{"formula": "lanthanum yttriate", "sg": "No. 164", "case": "under biaxial strain of +1% in the (10-10) plane", "xc": "HSE06@PBE", "calculated band gap E_g [eV]": 5.74}
{"formula": "ordered Zr0.25Ti0.75Si", "sg": "No. 36", "case": "under biaxial strain of -3% in the (100) plane", "xc": "DFT-r2SCAN", "volume per atom [A^3/atom]": 14.9}
{"formula": "In4GaSbAs4", "sg": "I4mm", "xc": "DFT-PBE", "density [g/cm3]": 6.381, "mean nearest-neighbour distance [Å]": 2.753, "lattice constant a [Å]": 3.999, "c lattice constant [Å]": 30.93, "average nearest-neighbor distance at the 6-coordinate Sb site [Å]": 3.140}
{"formula": "MgLi2", "sg": "No. 227", "case": "under biaxial strain of +1% in the (001) plane", "xc": "SevenNet-0 (machine-learned potential)", "lowest Γ-point phonon frequency excluding acoustic modes (imaginary reported as negative) [cm-1]": -26.27}
{"formula": "EuCaTi2O6", "sg": "P4/mmm", "xc": "MACE-MPA-0 (machine-learned potential)", "K_0 [GPa]": 180}
{"formula": "ScBN2", "sg": "No. 156", "xc": "DFT-PBEsol", "harmonic average of the effective mass of holes over crystal directions [m_e]": 1.094}
{"formula": "ordered Ge0.5Si0.5O2", "sg": "No. 82", "case": "(110) plane strained biaxially by +2.4%, remaining dimensions unchanged", "xc": "DFT-PBE", "remark": "doubtful", "harmonic average of the effective mass of holes over crystal directions [m_e]": 4.149}
{"formula": "NbMoS4", "sg": "No. 187", "case": "uniaxial strain ε = +0.75% along [11-20]", "xc": "GFN1-xTB (tight binding)", "DOS near E_F (about ±0.2 eV) [states/eV per atom]": 0.748, "strain energy E_s [meV/atom]": 0.398, "uniaxial stress (+ tensile, − compressive) [GPa]": 0.858}
{"formula": "Li6CoO4", "sg": "P42/nmc", "xc": "DFT-PBE", "density [g/cm3]": 2.731, "mean nearest-neighbour distance [Å]": 1.938, "lattice constant a [Å]": 6.549, "c lattice constant [Å]": 4.667, "average nearest-neighbor distance at the 4-coordinate Co site [Å]": 1.993, "observed": "a = 6.536, c = 4.654 Å"}
{"formula": "zinc blende ZnS", "sg": "No. 216", "case": "under biaxial strain of -1% in the (001) plane", "xc": "DFT (LDA)", "density [g/cm3]": 4.371, "mean nearest-neighbour distance [Å]": 2.291, "minimum first-shell distance around S [Å]": 2.291, "first-shell S bond distance (max.) [Å]": 2.291, "out-of-plane strain normal to (001) [%]": 1.205, "observed": "unstrained ZnS (β, F-43m): density = 4.09 g/cm³ (300 K)"}
{"formula": "TiHfS2Se2", "sg": "P2/m", "xc": "DFT-PBEsol", "remark": "doubtful", "DOS near E_F (about ±0.2 eV) [states/eV per atom]": 0.159}
{"formula": "VNbO4", "sg": "No. 119", "case": "in the ferromagnetic phase", "xc": "MS2", "total magnetic moment per atom [Bohr magnetons per atom]": 0.33}
{"formula": "MoCu", "sg": "No. 166", "xc": "DFT-PBEsol", "lattice constant a [Å]": 2.641, "c lattice constant [Å]": 13.54, "density [g/cm3]": 9.716, "mean nearest-neighbour distance [Å]": 2.641}
{"formula": "Cu6SeS5", "sg": "No. 156", "case": "at a pressure of 4.5 GPa", "xc": "PBE+D3(BJ)", "calculated band gap E_g [eV]": 0.00}
{"formula": "PtCoNiSi6", "sg": "No. 44", "xc": "DFT-PBEsol", "DOS near E_F (about ±0.2 eV) [states/eV per atom]": 0.165}
{"formula": "ScGaO3", "sg": "No. 8", "xc": "DFT-PBE", "remark": "doubtful", "harmonic average of the effective mass of holes over crystal directions [m_e]": 2.748}
{"formula": "Al2GaAs3", "sg": "No. 119", "xc": "SCAN", "harmonic average of the effective mass of holes over crystal directions [m_e]": 0.208}
{"formula": "gallium monoselenide", "case": "2D sheet", "xc": "HSE06@PBE", "calculated band gap E_g [eV]": 2.59}
{"formula": "PbLa2SnO6", "sg": "No. 146", "xc": "SevenNet-l3i5 (machine-learned potential)", "remark": "without LO-TO splitting", "highest Γ-point phonon frequency [cm-1]": 535}
{"formula": "molybdenum(IV) selenide", "case": "2D sheet, isotropic in-plane strain of +2.25%", "xc": "DFT-r2SCAN", "CBM depth below vacuum [eV]": 4.38}
{"formula": "In5Al2N7", "sg": "No. 166", "xc": "PET-MAD-S 1.6 (machine-learned potential)", "enthalpy of formation [eV per atom]": -0.27}
{"formula": "NiAg2", "sg": "No. 71", "xc": "DFT-PBEsol", "average band velocity magnitude at E_F [10⁵ m/s]": 4.691}
{"formula": "B2 TiPt", "sg": "Pm-3m", "xc": "PET-OMat-S (machine-learned potential)", "remark": "without LO-TO splitting", "highest Γ-point phonon frequency [cm-1]": 147}
{"formula": "BaPbZr2O6", "sg": "No. 121", "xc": "DFT-PBEsol", "lowest Γ-point phonon frequency excluding acoustic modes (imaginary reported as negative) [cm-1]": -75.61}